First-principles data

Task: estimate the r²SCAN result for ZrMoN$_{2}$ in P4/mmm.
Answer: bulk modulus 296 GPa

Q: What does PET-MAD-S 1.6 (machine-learned potential) give for Ca2Mg2HfScGe4 in Amm2 (+0.8% biaxial strain in the (001) plane)?
A: The volume is 21.3 Å³ per atom.